With SCAN, we obtain for B6O (R-3m) (-4.5% uniaxial strain along [0001]) a harmonic average of the effective mass of holes over crystal directions of 0.474 m0, an elastic strain energy of 24.03 meV atom⁻¹ and a uniaxial normal stress (compression negative) of -23.56 GPa. Calculations on orthorhombic GeTeO4 (Cmmm) with DFT-LDA yield a harmonic average of the effective mass of holes over crystal directions of 0.560 m0.